Simulation summary

compound	symmetry	theory	remark	result
rhombohedral calcium cyanamide (01-12)/cubic zinc sulfide (110)	-	r2SCAN+rVV10	-	ideal work of separation 1.03 J m⁻²; shortest interatomic distance across the interface 2.16 Å; interface dipole barrier -2.17 eV
InGaSb (In fraction 0.125)/InAlAs (In fraction 0.9375), (001) orientation, at the in-plane lattice constant of AlAs0.3125Sb0.6875	-	HSE06 + SOC	-	conduction band step from In0.125Ga0.875Sb to In0.9375Al0.0625As -0.805 eV; valence band step from In0.9375Al0.0625As to In0.125Ga0.875Sb 0.740 eV; computed Eg(In0.125Ga0.875Sb) 0.509 eV; computed Eg(In0.9375Al0.0625As) 0.445 eV
orthorhombic lanthanum yttrium oxide (100) with a cubic platinum diphosphide (100) overlayer	-	r2SCAN+rVV10 with HSE06 band edges	-	valence band step from LaYO3 to PtP2 2.53 eV; conduction band step from LaYO3 to PtP2 -2.07 eV
monoclinic bismuth dioxide (111)/rhombohedral MgAl2Se4(0001)	-	r2SCAN+rVV10	-	ideal work of separation 0.593 J m⁻²; shortest interatomic distance across the interface 1.79 Å; interface dipole barrier 1.41 eV
C15 HfMo2(110) on top of mullite-type Bi2Al4O9(001)	-	r2SCAN+rVV10 with HSE06 band edges	this method failed a lab check: a barrier's change between two metals on one substrate	n-SBH 1.22 eV; p-SBH 2.64 eV
Amm2 KNbO3(100) on Pmc21 InGaN2(100) [wurtzite (11-20)]	-	r2SCAN+rVV10 with HSE06 band edges	-	valence band step from InGaN2 to KNbO3 -1.84 eV; conduction band step from InGaN2 to KNbO3 -0.142 eV
rhombohedral gallium fluoride (01-12)/orthorhombic InGaN2(010) [wurtzite (10-10)]	-	r2SCAN+rVV10	-	ideal work of separation 1.40 J m⁻²; shortest interatomic distance across the interface 1.88 Å; interface dipole barrier 2.33 eV
P63/mmc InGaO3(0001) on P-3m1 Pd3P2S8(0001)	-	r2SCAN+rVV10 with HSE06 band edges	-	valence band step from Pd3P2S8 to InGaO3 -0.0415 eV; conduction band step from Pd3P2S8 to InGaO3 0.732 eV
Be0.5Zr0.5O0.91N0.39 on 4H-SiC	-	r2SCAN with hybrid band edges	a learned potential made the glass	hole tunneling barrier 1.08 eV
tetragonal molybdenum dioxide (001)/cubic lithium sulfide (111)	-	r2SCAN+rVV10	-	shortest interatomic distance across the interface 1.82 Å; interface dipole barrier 1.30 eV
iridium(111)/lithium phosphate (010)	-	r2SCAN+rVV10 with HSE06 band edges	-	n-SBH 4.70 eV
amorphous SiO2/HfO2 with an oxide layer of 75% Ge and 25% Ga	-	DFT (r2SCAN)	a learned potential made the glass	shift in threshold voltage 0.097 V; extra thickness 2.57 Å; formation energy E_f per cation (crystalline oxide reference) 0.339 eV
copper(111)/lithium tantalate (10−10)	-	r2SCAN+rVV10	-	interfacial separation 1.93 Å
In4BiAs3	P-43m, cubic	r2SCAN+rVV10	-	E_f -0.24 eV per atom
hexagonal gallium nitride (10-10)/wurtz-stannite Cu2CdSiSe4(110)	-	r2SCAN+rVV10	-	ideal work of separation 0.724 J m⁻²; shortest interatomic distance across the interface 1.94 Å; interface dipole barrier -0.472 eV
cubic zirconium oxysulfide (110) with an orthorhombic lead zirconate (100) overlayer, coincidence cell 2	-	r2SCAN+rVV10 with HSE06 band edges	-	valence band step from ZrOS to PbZrO3 0.612 eV; conduction band step from ZrOS to PbZrO3 0.663 eV
hafnium(10-10)/MoSSe monolayer (S side down) junction	-	r2SCAN+rVV10 with HSE06 band edges	the sheet didn't stay whole; this method failed a lab check: a barrier's change between two contacts, against spectra	n-SBH 1.21 eV; p-SBH 0.734 eV
orthorhombic dicobalt silicide (101)/fcc copper(111), coincidence cell 4	-	r2SCAN+rVV10	-	ideal work of separation 3.66 J m⁻²; shortest interatomic distance across the interface 2.28 Å; ΔΦ (Co2Si relative to Cu) -0.206 eV
interface between MoZr and hafnium oxide	-	DFT (r2SCAN)	a learned potential made the glass; this method failed a lab check: effective work function on HfO₂	effective workfunction Φ_eff 3.56 eV
wolframite indium niobate (010)/orthorhombic Ba2ZnSb2(010)	-	r2SCAN+rVV10	-	ideal work of separation 1.36 J m⁻²; shortest interatomic distance across the interface 2.63 Å; interface dipole barrier 1.74 eV
bcc vanadium(100)/orthorhombic indium(I) bromide (010), coincidence cell 2	-	r2SCAN+rVV10	this method failed a lab check: work of separation	ideal work of separation 1.62 J m⁻²
C49 zirconium disilicide (001)/rhombohedral lanthanum aluminate (10-14)	-	r2SCAN+rVV10	-	shortest interatomic distance across the interface 1.73 Å; interface dipole barrier 1.14 eV
rhombohedral RbTbS2(10-14) with a trigonal tellurium(10-10) overlayer	-	r2SCAN+rVV10 with HSE06 band edges	4f levels left out	valence band step from RbTbS2 to Te 1.14 eV; conduction band step from RbTbS2 to Te -1.57 eV
(21-30) Hf3Ta2Ge3 surface	P6_3/mcm, hexagonal	r2SCAN+rVV10	-	work function 4.21 eV